| crystal | symmetry | case | functional | remark | surface energy [J/m²] |
|---|---|---|---|---|---|
| LaRhGe$_{3}$ | I4mm | (1 0 0) surface, film thickness 4.4 Å | GGA-PBEsol | - | 1.17 |
| CsCl-type CsH | Pm-3m | (110) surface, 5.4 Å film | PET-MAD-S 1.6 (machine-learned potential) | - | 0.18 |
| In$_{3}$PAsSb | Imm2 | (1 0 0) surface, film thickness 6.5 Å | LDA | - | 0.66 |
| IrCoSi2 | P21 | (001) surface, 4.6 Å film | PET-OMat-S (machine-learned potential) | - | 1.49 |
| MgZn$_{2}$Se$_{3}$ | Imm2 | (0 1 0) surface, film thickness 12.2 Å | TPSS | doubtful: it includes the strain energy of another functional's geometry | 0.30 |
| ordered Ta$_{0.75}$Nb$_{0.25}$C | C2/m | (0 1 0) surface, film thickness 6.3 Å | PET-MAD-S 1.6 (machine-learned potential) | - | 3.49 |
| Fe2Co | Fmmm | (001) surface, 12.1 Å film | GGA-PBE | - | 2.46 |
| Ga$_{2}$AlAs$_{3}$ | Imm2 | (1 0 0) surface, film thickness 6.0 Å | r²SCAN | - | 0.81 |